Computed values

When the etch step Cl2(g) → Cl (on a further Si and a further Si) + Cl (on a further Si), with the surface's Si-Si parted (the first reaction of Cl2 near the Si-Si back bond of (*Si)SiCl3; once the site has reacted with 2 HCl) on mono-H-terminated Si(100)-(2×1) (one H bonded to each dimer atom) (1.18 nm² surface cell) is calculated with transition-state theory on HSE06-D3(BJ)//r2SCAN+rVV10 (remark: r2SCAN+rVV10 missed its lab check on barriers; a lower path may exist; another bond may react more easily), the log10 of the rate of crossing the barrier in s⁻¹ (from the gas at 1 Torr, per free site, 25 °C) is -3.7, the log10 of the rate of crossing the barrier in s⁻¹ (from the gas at 1 Torr, per free site, 250 °C) is -1.1, the log10 of the rate of crossing the barrier in s⁻¹ (from the gas at 1 Torr, per free site, 600 °C) is 0.5, the log10 of the rate constant of crossing the barrier in s⁻¹ (from the adsorbed state, 25 °C) is 1.6, the log10 of the rate constant of crossing the barrier in s⁻¹ (from the adsorbed state, 250 °C) is 6.0 and the log10 of the rate constant of crossing the barrier in s⁻¹ (from the adsorbed state, 600 °C) is 8.3.